Simulation summary

| crystal | space group | case | theory | total magnetic moment per cell [Bohr magnetons] | largest local magnetic moment (spin contribution) [Bohr magnetons] |
|---|---|---|---|---|---|
| Li2CrO4 | R-3 | N substituting for O (site 3 of 4), 1 in 24 | PBEsol+U | 0.999 | 0.506 |
| MnMg2Cl6 | - | oxygen on the chlorine site (O_Cl) (next to 1 Mg and 2 Mn) in a sheet, substitution level 1/18 | DFT-r2SCAN | 14 | 4.559 |